TaAl2 (No. 123); WC; DOS near EF (about ±0.4 eV) 0.631 states/eV per atom; maximum phonon frequency at Γ (simulation cell) 351.4 cm-1
Mn2NiGe (No. 123); PBEsol+DMFT; computed Eg 0.00 eV
Rb3K3Hg3TeSe2 (No. 44); GGA-PBEsol (remark: doubtful); mh* (harmonic average over directions) 0.620 mₑ
Ca3NbVO8 (Cm); LDA; mean atomic volume 13.2 Å^3/atom